First-principles data

InGaS2 (space group Pmn21), -2.4% uniaxial strain along [010] by DFT-r2SCAN → lowest Γ-point phonon frequency excluding acoustic modes (imaginary reported as negative) 49.33 cm^-1, Tr(κL)/3 at 300 K 6.875 W m-1 K-1, mean κ_lat of the monoisotopic crystal at T = 300 K 6.916 W m-1 K-1
Hg2Zn3Se4Te (space group R3m), (0001) biaxial strain, ε = +1% by Stillinger-Weber (force field) → lowest Γ-point phonon frequency excluding acoustic modes (imaginary reported as negative) 30.82 cm^-1
ScPtCu2 (space group P4/mmm), at 10 GPa by PET-OMat-S (machine-learned potential) → lowest Γ-point phonon frequency excluding acoustic modes (imaginary reported as negative) 122.3 cm^-1
MgCd3Zn3S7 (space group R3m) by DFT-r2SCAN → lowest Γ-point phonon frequency excluding acoustic modes (imaginary reported as negative) 26.84 cm^-1, Tr(κL)/3 at 300 K 7.821 W m-1 K-1, in-plane (⊥ c) lattice thermal conductivity at 300 K 8.757 W m-1 K-1, c-axis lattice thermal conductivity at 300 K 5.950 W m-1 K-1, mean κ_lat of the monoisotopic crystal at T = 300 K 8.133 W m-1 K-1
Al2Tl2SSe3 (space group P3m1) by DFT-PBEsol → lowest Γ-point phonon frequency excluding acoustic modes (imaginary reported as negative) 31.35 cm^-1
C54 titanium digermanide (space group Fddd), (100) biaxial strain, ε = -2% by DFT-PBEsol → lowest Γ-point phonon frequency excluding acoustic modes (imaginary reported as negative) 91.73 cm^-1
In2CS (space group P-4m2) by PET-OMAD-S+D3(BJ) (machine-learned potential) → lowest Γ-point phonon frequency excluding acoustic modes (imaginary reported as negative) 89.25 cm^-1, Tr(κL)/3 at 300 K 28.99 W m-1 K-1, in-plane (⊥ c) lattice thermal conductivity at 300 K 32.60 W m-1 K-1, c-axis lattice thermal conductivity at 300 K 21.77 W m-1 K-1, mean κ_lat of the monoisotopic crystal at T = 300 K 29.21 W m-1 K-1
PdAg5 (space group Cmmm), +1.6% biaxial strain in the (100) plane by PET-MAD-S 1.6 (machine-learned potential) → lowest Γ-point phonon frequency excluding acoustic modes (imaginary reported as negative) 79.77 cm^-1
SnPtGe (space group F-43m) by PET-OMAD-S (machine-learned potential) → lowest Γ-point phonon frequency excluding acoustic modes (imaginary reported as negative) 130.4 cm^-1
LaAgTe (space group P4/nmm), +1.5% uniaxial strain along [100] by DFT-PBEsol → lowest Γ-point phonon frequency excluding acoustic modes (imaginary reported as negative) 32.49 cm^-1
BaMgSe2 (space group Cmcm), in the BaMgS2 lattice by SOGGA → lowest Γ-point phonon frequency excluding acoustic modes (imaginary reported as negative) -56.40 cm^-1
chalcopyrite copper gallium ditelluride, +3% strain applied along the [110] axis by DFT-PBEsol → lowest Γ-point phonon frequency excluding acoustic modes (imaginary reported as negative) 56.15 cm^-1
BaMg3S4 (space group P6_3/mmc) by DFT-r2SCAN → lowest Γ-point phonon frequency excluding acoustic modes (imaginary reported as negative) 39.70 cm^-1, mean high-frequency relative permittivity 5.144, static refractive index n(0) averaged over directions 2.268, optical birefringence (extraordinary minus ordinary) 0.080
Be2Zn3Se4Te (space group R3m), (11-20) biaxial strain, ε = -1% by SevenNet-0+D3(BJ) (machine-learned potential) → lowest Γ-point phonon frequency excluding acoustic modes (imaginary reported as negative) 35.62 cm^-1
TiTa2Nb3 (space group P4/mmm), +3% strain applied along the [110] axis by DFT-r2SCAN → lowest Γ-point phonon frequency excluding acoustic modes (imaginary reported as negative) 43.05 cm^-1
LiZn2GaAl (space group I-4m2) by PET-MAD-S 1.6 (machine-learned potential) → lowest Γ-point phonon frequency excluding acoustic modes (imaginary reported as negative) 105.1 cm^-1